DFT results

## amorphous InGaZnO4 of low density (4.75 g/cm³), O atom (bonded to 2 In and 1 Zn at 1.97 to 2.15 Å), defect-free, quenched sample 3
r2SCAN with semicore states results
remark: such values missed their lab check; a learned potential made the glass
¹⁷O QCC (C_Q): 6.44 MHz